Simulation summary

[r2SCAN+U] ZnVO3 [No. 2]: energy separation between the spin-up and spin-down valence band maxima = 1.44 eV, onset of opposite-spin states above the bottom of the conduction band = 0.71 eV
[DFT (r2SCAN)] YCo2Si4 [No. 62]: intraband plasma frequency = 3.21 eV, vF,rms = 4.80 ×10⁵ m/s, ρ0 × λ = 23.7 ×10⁻¹⁶ Ω m², lowest plasma frequency ωp = 1.59 eV, maximum plasma energy ħω_p = 4.90 eV, ρ × λ (best axis) = 10.6 ×10⁻¹⁶ Ω m²
[DFT (r2SCAN)] KLiS2O7 [No. 2]: hole effective mass at 4° from the a* axis = 3.6 m0, hole effective mass at 2° from the b axis = 24 m0
[DFT (r2SCAN)] Pd2AsTe [No. 14]: avg. Bader vol. (Pd) = 17.5 Å³, avg. Bader vol. (As) = 17.8 Å³, avg. Bader vol. (Te) = 26.1 Å³
[DFT (r2SCAN)] Bi2MgRuO6 [No. 14]: elastic stiffness constant C44 = 82.9 GPa, elastic stiffness constant C55 = 67.1 GPa, elastic stiffness constant C66 = 62.7 GPa, elastic stiffness constant C15 = -19.4 GPa, elastic stiffness constant C25 = -8.5 GPa, elastic stiffness constant C35 = -10.4 GPa
[r2SCAN+rVV10] In2AlSbSe6 [No. 15]: electron effective mass along c = 0.31 m0, b-axis electron effective mass = 0.33 m0, effective electron mass along a* = 6.0 m0
[r2SCAN+rVV10] CsBiCdTe3 [No. 63]: electron band mass = 0.16 m0
[r2SCAN+rVV10] Tl2CdSiTe4 [No. 121]: E above hull = 0.0 meV/atom, cohesive energy per atom = 2.96 eV per atom, calculated density = 6.99 g/cm3, formation energy with SOC = -0.308 eV per atom; vs experiment: density = 7.075 g/cm³ (tetragonal, X-ray density)
[DFT (r2SCAN)] Mg2Co3Ga5 [No. 15]: avg. Bader vol. (Mg) = 6.0 Å³, avg. Bader vol. (Co) = 16.1 Å³, avg. Bader vol. (Ga) = 17.0 Å³
[r2SCAN+rVV10] (N2H6)(AsF3)F2 [Ama2]: valence-band separation Ev1 − Ev2 = 0.10 eV
[DFT (r2SCAN)] Ni6Cu3Zn [No. 8]: Ni-3d N(EF) per eV per Ni atom = 1.07, Cu-3d N(EF) per eV per Cu atom = 0.17, Zn-3d N(EF) per eV per Zn atom = 0.010
[r2SCAN+rVV10] Ag3TaSe4 [P-43m]: ΔEf = -0.43 eV per atom
[DFT (r2SCAN)] BaPd3Zn2 [No. 191]: interband part of Im ε(ω) at a photon energy of 3 eV = 8.9, interband part of Im ε(ω) at a photon energy of 5 eV = 4.9
[DFT (r2SCAN)] La8CuAg2 [No. 12]: unscreened Drude plasma energy = 2.38 eV, smallest principal Drude plasma energy ħω_p = 2.17 eV, lowest plasmon energy = 10.93 eV, plasmonic FOM (−Re ε/Im ε) at 633 nm = 0.63, solar absorptance of an opaque sample = 32 %, visible light transmittance of a 10 nm film = 24 %
[DFT (r2SCAN)] Hf3TiN2 [Amm2]: average Bader charge of Hf = 0.96 e, average Bader charge of Ti = 1.18 e, average Bader charge of N = -2.02 e
[DFT (r2SCAN)] BaCu2AlS4 [No. 23]: electric field gradient Vzz at Ba = 4.92 ×10²¹ V/m², electric field gradient asymmetry η at the barium nucleus = 0.04, magnitude of e²qQ/h at the Ba site = 28.1 MHz, maximum barium nuclear quadrupole resonance (NQR) frequency = 14.0 MHz, electric field gradient Vzz at Cu = 4.11 ×10²¹ V/m², electric field gradient asymmetry η at the copper nucleus = 0.76
[r2SCAN+rVV10] Th2OsI2 [No. 166]: average volume per atom = 33.3 Å³/atom
[DFT (r2SCAN)] Ca6Ag5Ga [No. 65]: NN Ca–Ga separation = 3.15 angstrom, NN Ca–Ag separation = 3.16 angstrom
[DFT (r2SCAN)] Sr6GaRu2O12 [No. 12]: magnetization M = 0.24 μB/atom
[DFT (r2SCAN)] Ag3Au2Ga [No. 25]: CIE L* = 86, CIE a* = 5, CIE b* = 3, colour coordinate C* (CIELAB) = 6
[DFT (r2SCAN)] LaNiPdSnAs [No. 129]: n(As 4s) per atom summed over filled states = 1.6, arsenic 4s band centre (filled states only, Fermi level at zero) = -11.37 eV, n(As 4p) per atom summed over filled states = 3.6, arsenic 4p band centre (filled states only, Fermi level at zero) = -3.76 eV
[DFT (r2SCAN)] Sr4BiO7 [No. 4]: electron DOS mass mde = 6.1 m0, effective density of states in the conduction band at 300 K = 3.8e+20 cm^-3, energy distance to the next-lowest conduction band with the same spin orientation = 0.00 eV, absolute energy difference between the majority- and minority-spin conduction band edges = 1.65 eV, mh* = 4.9 m0, hole DOS effective mass = 4.9 m0
[DFT (r2SCAN)] SrZn2AsN [No. 63]: electron band mass = 0.20 m0
[DFT (r2SCAN)] Sr2Rh2Zn3 [C2/m]: unscreened Drude plasma energy = 3.86 eV, smallest principal Drude plasma energy ħω_p = 2.90 eV, lowest plasmon energy = 10.70 eV, plasmonic FOM (−Re ε/Im ε) at 633 nm = 0.44, solar absorptance of an opaque sample = 40 %, visible light transmittance of a 10 nm film = 37 %
[DFT (r2SCAN)] PdAu4Sn [C2/m]: elastic stiffness constant C44 = 22.0 GPa, elastic stiffness constant C55 = 20.0 GPa, elastic stiffness constant C66 = 22.5 GPa, elastic stiffness constant C15 = -1.7 GPa, elastic stiffness constant C25 = 1.2 GPa, elastic stiffness constant C35 = -22.4 GPa
[r2SCAN+U+rVV10] NiFeCl5 [No. 15]: average Bader charge of Ni = 1.19 e, average Bader charge of Fe = 1.62 e, average Bader charge of Cl = -0.56 e
[r2SCAN+rVV10] C10H12BrNO3S [No. 4]: valence-band separation Ev1 − Ev2 = 0.03 eV
[DFT (r2SCAN)] Li2Au2GaGe [No. 187]: NN Au–Ga separation = 2.57 angstrom, NN Au–Ge separation = 2.57 angstrom, distance between nearest lithium atoms = 2.81 angstrom
[DFT (r2SCAN)] La2PtP2 [No. 194]: ΔEf = -1.65 eV per atom
[r2SCAN+rVV10] K6OCl4 [No. 167]: electron band mass = 0.48 m0
[hybrid DFT (HSE06)] cubic rubidium perchlorate [No. 216]: calculated minimum direct band gap = 7.24 eV, calculated fundamental gap including spin–orbit effects = 7.24 eV
[DFT (r2SCAN)] LiScAgIn [No. 216]: n(In 5p) per atom summed over filled states = 3.1, indium 5p band centre (filled states only, Fermi level at zero) = -2.25 eV